Computed values

crystal & space group & method & result \\
\hline
V9Mo & C2/m & MACE-MPA-0 (machine-learned potential) & shear modulus (Hill average) 32.17 GPa; Young's modulus (Hill average) 91.39 GPa; Poisson's ratio (Hill average) 0.420; longitudinal speed of sound in a polycrystal 5.873 km/s; transverse speed of sound in a polycrystal 2.175 km/s; elastic Debye temperature 308.4 K \\
Cs4MgAs2 & R-3m & PET-OMAD-S+D3(BJ) (machine-learned potential) & shear modulus (Hill average) 6.91 GPa; Young's modulus (Hill average) 17.85 GPa; elastic constant C11 24.13 GPa; elastic constant C12 10.52 GPa; elastic constant C13 7.61 GPa; elastic constant C33 28.87 GPa \\
AuCuSnBi & P3m1, #156 & PET-MAD-S 1.6 (machine-learned potential) & shear modulus (Hill average) 25.79 GPa; Young's modulus (Hill average) 70.02 GPa; elastic constant C11 116.0 GPa; elastic constant C12 68.32 GPa; elastic constant C13 59.50 GPa; elastic constant C33 130.8 GPa \\
Sc4Ta2BC3 & P1, #1 & PET-OMat-S (machine-learned potential) & shear modulus (Hill average) 86.90 GPa; Young's modulus (Hill average) 209.8 GPa; highest zone-centre vibration of the computed cell 653.5 cm⁻¹; energy of mixing from Sc2TaC2 and Sc2TaB2 in the C2/c structure 1.052 meV/atom; Poisson's ratio (Hill average) 0.207; longitudinal speed of sound in a polycrystal 6.034 km/s \\